Simulation summary

V6CrGe (Pm-3, #200)
functional: DFT-LDA
DOS near E_F (about ±0.4 eV): 0.956 states/eV per atom

TiNbMoGa (P4mm, #99), neutral Nb on the Ti site (NbTi), calculated in a cell of 32 atoms
functional: r2SCAN meta-GGA
DOS near E_F (about ±0.4 eV): 0.480 states/eV per atom

HfZrMn2Rh2Ge2 (P-4m2, #115)
functional: SevenNet-l3i5 (machine-learned potential)
formation energy referenced to the F-43m phases of ZrMnRhGe and HfMnRhGe: -1.463 meV/atom

Ba2MgIrO6 (Fm-3m, #225), Sr incorporated on the Mg sublattice (SrMg), site fraction 1/4
functional: HSE06 hybrid DFT
remark: not the ground state; doubtful: the cells may be in different spin or electronic states, so their differences needn't come from the stated change
total spin magnetic moment of the cell: 12 μ_B

NbWTe4 (P-3m1), In substituting for W, 1 in 6
functional: HSE06 hybrid DFT
DOS near E_F (about ±0.4 eV): 0.527 states/eV per atom

Y2TeS (P63/mmc, #194)
functional: vdW-DF2
DOS near E_F (about ±0.2 eV): 0.307 states/eV per atom

Co5Pt4, (110) film, about 11 Å thick ({100} on the underlying cubic axes), with Cu for the outermost Co
functional: HSE06 hybrid DFT
computed band gap: 0.00 eV

C14 Mg2Lu (P63/mmc, #194)
functional: DFT (PBEsol)
B_0: 46 GPa

Cr3As (Pm-3n), neutral C interstitial, 32-atom cell, from the pure elements
functional: DFT-LDA
remark: doubtful: it includes the strain energy of another functional's geometry
formation energy E_f: 3.44 eV

Na2AgCl3 (I4/mmm, #139), (0 0 1) facet, 8.3-Å-thick slab
functional: LAK
computed band gap: 2.93 eV

InCoTiS3 (P21/m), neutral S interstitial, 36-atom cell
functional: DFT (PBEsol)
DOS near E_F (about ±0.4 eV): 0.533 states/eV per atom
spin polarization near E_F: -3.44 %
total spin magnetic moment of the cell: 1.688 μ_B
largest on-site spin moment: 0.699 μ_B

cinnabar-type HgO, Ir incorporated on the Hg sublattice (IrHg), site fraction 1/12
functional: HSE06 hybrid DFT
remark: doubtful: it includes the strain energy of another functional's geometry
substitution energy E_sub: 1.96 eV

Sn3Ge5 (P-43m, #215)
functional: revTPSS
DOS near E_F (about ±0.4 eV): 0.076 states/eV per atom

Rh2Al5 (P63/mmc, #194), Pd incorporated on the Al sublattice (PdAl) (next to 8 Al and 4 Rh), site fraction 1/20
functional: r2SCAN meta-GGA
substitution energy E_sub: 0.19 eV

Pb2Bi2S5 (P-3m1, #164), freestanding sheet, 1 monolayer
functional: LAK
remark: doubtful: it includes the strain energy of another functional's geometry
ΔH_f: -0.52 eV per atom

IrPdGe2 (Pmn21, #31)
functional: mBEEF
DOS near E_F (about ±0.4 eV): 0.230 states/eV per atom

InGaPAs (Pmm2, #25)
functional: HSE06 hybrid DFT
computed largest energy gap near the Fermi level: 1.140 eV
computed energy gap between occupied and unoccupied states: 1.140 eV

Sn2PtS4Se2 (Cm, #8), freestanding sheet, 1 monolayer
functional: HISS
remark: doubtful
electron affinity (EA): 4.59 eV

Sr3Ti2AlO9 (P-3m1), neutral Ti vacancy, 45-atom cell
functional: WC
DOS near E_F (about ±0.4 eV): 0.649 states/eV per atom

MgY2Sc (P4mm, #99), (1 1 0) facet, 7.4-Å-thick slab
functional: DFT (PBEsol)
WF: 3.14 eV

InAl4P4As (R3m, #160)
functional: r2SCAN meta-GGA
unit-cell parameter a: 3.960 Å
length of lattice vector c: 48.57 Å

Nb2NiSi2 (C2/m)
functional: HSE06 hybrid DFT
DOS near E_F (about ±0.4 eV): 0.225 states/eV per atom
G_VRH: 138.3 GPa
Young's modulus (Voigt–Reuss–Hill average): 343.0 GPa
VRH Poisson's ratio: 0.240
v_L (polycrystal): 7.532 km/s
polycrystalline transverse sound velocity: 4.406 km/s

YPdAuIn (F-43m, #216), neutral Pd vacancy defect (VPd), 32-atom host supercell, chemical potentials taken from the elemental phases
functional: r2SCAN+SOC
remark: doubtful: it includes the strain energy of another functional's geometry
formation energy E_f: 0.79 eV

Ru2CuAl3 (Pmma, #51), (0 0 1) facet, 12.6-Å-thick slab
functional: PET-OMAD-S (machine-learned potential)
γ_surf: 1.40 J m-2